DFT results

Within DFT (PBEsol), a Va_Si× center (site 1 of 2) in tetragonal ScSi₂TaO₈ (I4̄) (48-atom cell, chemical potentials of the pure elements) is found to have a defect formation energy of 14.03 eV.